DFT (r2SCAN) run on Ni3MnH2 (P4/mmm, no. 123) finished: total magnetic moment per atom = 0.85 Bohr magnetons per atom
DFT (r2SCAN) run on MgLiRbI4 (I-4, no. 82) finished: total magnetic moment per atom = 0.00 Bohr magnetons per atom
DFT (r2SCAN) run on γ-MoC (P-6m2, no. 187) finished: total magnetic moment per atom = 0.00 Bohr magnetons per atom
DFT (r2SCAN) run on 2H-CrCuO2 finished: total magnetic moment per atom = 0.00 Bohr magnetons per atom
DFT (r2SCAN) run on FeY3C2 (Pmmm, no. 47) finished: total magnetic moment per atom = 0.00 Bohr magnetons per atom
DFT (r2SCAN) run on Tc2K2F11 (I4/mmm, no. 139) (remark: the magnetic order is undecided) finished: total magnetic moment per atom = 0.00 Bohr magnetons per atom
DFT (r2SCAN) run on SnMgNa2S4 (P2/m, no. 10) finished: total magnetic moment per atom = 0.00 Bohr magnetons per atom
DFT (r2SCAN) run on K2NaBiF6 (Fm-3m) finished: total magnetic moment per atom = 0.00 Bohr magnetons per atom
r2SCAN+rVV10 run on AuKTe (Pmma, no. 51) finished: total magnetic moment per atom = 0.00 Bohr magnetons per atom
r2SCAN+U run on Mn2Sr3O8 (R-3m, no. 166) finished: total magnetic moment per atom = 0.00 Bohr magnetons per atom
hybrid DFT (HSE06) run on CuLi2N (P6/mmm, no. 191) finished: total magnetic moment per atom = 0.00 Bohr magnetons per atom
r2SCAN+U run on V2Ta2Na2O11 (R-3m, no. 166) finished: total magnetic moment per atom = 0.00 Bohr magnetons per atom
DFT (r2SCAN) run on Mg3SiTe (P4/nmm, no. 129) finished: total magnetic moment per atom = 0.00 Bohr magnetons per atom
r2SCAN+rVV10 run on monoclinic Ni3Se4 finished: total magnetic moment per atom = 0.06 Bohr magnetons per atom
DFT (r2SCAN) run on CuFeVO5 (P-1) finished: total magnetic moment per atom = 0.00 Bohr magnetons per atom
r2SCAN+U run on MnSbOF5 (P1, no. 1) finished: total magnetic moment per atom = 0.00 Bohr magnetons per atom
hybrid DFT (HSE06) run on Zn3Lu3Ge2SbO14 (P321, no. 150) finished: total magnetic moment per atom = 0.00 Bohr magnetons per atom
r2SCAN+rVV10 run on KCd4Sb3 (R-3m) finished: total magnetic moment per atom = 0.00 Bohr magnetons per atom
DFT (r2SCAN) run on UCdO4 (R-3m, no. 166) finished: total magnetic moment per atom = 0.00 Bohr magnetons per atom
DFT (r2SCAN) run on NiTa4Si (P4/mcc, no. 124) finished: total magnetic moment per atom = 0.00 Bohr magnetons per atom
hybrid DFT (HSE06) run on ordered Cs0.5Li0.5Cl (P4/nmm, no. 129) finished: total magnetic moment per atom = 0.00 Bohr magnetons per atom
hybrid DFT (HSE06) run on BeAl2O4 (R-3m) finished: total magnetic moment per atom = 0.00 Bohr magnetons per atom
r2SCAN+U run on CaMnSe2O6 (Pc, no. 7) finished: total magnetic moment per atom = 0.00 Bohr magnetons per atom
rev-vdW-DF2 run on PdSe6I2 (P-1, no. 2) finished: total magnetic moment per atom = 0.00 Bohr magnetons per atom